Computed values

Task: estimate the LAK on r2SCAN geometries result for an In atom (neighbours O at 1.99, 2.05, 2.07 and 2.13 Å; nearest metal In at 3.17 Å; 3.59 Å from the defect) at an O vacancy holding one H (charge 0; as H on metal; the missing O was bonded to 3 In; nearest metals In at 1.9 Å, In at 2.1 Å, Ga at 3.2 Å, In at 3.3 Å and In at 3.5 Å) in a-In-Ga-O (cation ratio In:Ga = 1:1) (remark: a learned potential made the glass; it may ionize in a larger cell; this form is never the stable one in HSE06).
Answer: s contribution to the local spin moment in the PAW sphere 0.002 electrons, α minus β p-electron population in the atom's PAW sphere 0.001 electrons and spin-up minus spin-down d occupation in the atom's PAW sphere 0.000 electrons

Task: estimate the LAK with a full core hole on r2SCAN geometries result for the O atom (of those within 4 Å) whose 1s level changes most at an O vacancy (charge +2) in a-In-Zn-O (cation ratio In:Zn = 1:3) (remark: such values missed their lab check; a learned potential made the glass; some sites include a lasting rearrangement of the glass).
Answer: O K-edge onset (σ = 0.25 Mb, 1 eV broadening, calibrated to expt. ZnO peak, avg. of 16 sites) 531.37 eV, photon energy at which the O K-edge absorption cross-section rises to 0.25 Mb (lowest of 16 sites, 1 eV broadening, calibrated on the experimental ZnO peak) 530.71 eV, upper end of the range of oxygen K-edge onsets across 16 sites (defined at 0.25 Mb, 1 eV spectral broadening, energy axis calibrated with the measured ZnO peak) 531.77 eV, spread (1 s.d.) of the X-ray absorption onset at the oxygen K edge among 16 sites 0.27 eV, photon energy at which the O K-edge cross-section first reaches 0.25 Mb, averaged over the 4 sites bonded to 2 In and 2 Zn (1 eV broadening, calibrated to the measured ZnO peak) 531.43 eV and photon energy at which the O K-edge cross-section first reaches 0.25 Mb, averaged over the 6 sites bonded to 1 In and 3 Zn (1 eV broadening, calibrated to the measured ZnO peak) 531.54 eV

Task: estimate the r2SCAN-D4/SMD//B3LYP-D4 result for the aqueous oxidation of the Si-Si bond of SiH(OSiH3)(SiH3)-SiH3 (a cluster model of silicon's native oxide) by HO2⁻ (3 further explicit waters, etchant at 1 mol/L, multistep oxidation) (remark: this method missed its lab check).
Answer: G(reactant complex) − G(separated reactants) at 25 °C 22.5 kJ mol⁻¹, Gibbs free energy change at 25 °C from the separated reactants to transition state 1 (Si-O bond-forming step) 26.9 kJ mol⁻¹, Gibbs free energy of the intermediate (adduct) relative to the separated reactants at 25 °C -1.5 kJ mol⁻¹, Gibbs free energy change from the separate reactants to transition state 2 (Si–O bond formation, Si–Si and O–O bond rupture, H transfer) at 25 °C -13.3 kJ mol⁻¹ and G_rel of the product complex (25 °C, reference: infinitely separated reactants) -526.0 kJ mol⁻¹

Q: What does transition-state theory on r2SCAN+rVV10 give for the etch step F2(g) → F (on a further Si and a further Si) + F (on the site's own Si), with the surface's Si-Si parted (the first reaction of F2 near the Si-Si back bond of (*Si)2SiF2; once the site has reacted with 1 F2) on Si(100)-(2×1) slab fully F-capped at the dimers, one F per dimer atom (1.18 nm^2 surface supercell) (remark: this method missed its lab check on barriers; another bond may react more easily; the saddle may be that of another motion)?
A: The base-10 logarithm of the forward rate per unoccupied site in s⁻¹, from the gas at 1 Torr, 25 °C is 4.9, the base-10 logarithm of the forward rate per unoccupied site in s⁻¹, from the gas at 1 Torr, 250 °C is 4.2 and the base-10 logarithm of the forward rate per unoccupied site in s⁻¹, from the gas at 1 Torr, 600 °C is 3.9.